Simulation summary

Compound  System  Functional  Cl–Ge bond length to the surface before the recoil [Å]  Bader partial charge on the recoil chlorine atom before it is kicked [e]
initially bare Ge(100), with buckled dimers (p(2×2)), then modified (added HCl: 1.6 per nm²)  recoil ejection of Cl from the surface, kick along the outward normal to the Cl atom, which has 1 Cl-Ge bond to the surface and is outermost, 1.28 nm² cell at 0 K  r2SCAN meta-GGA  2.19  -0.54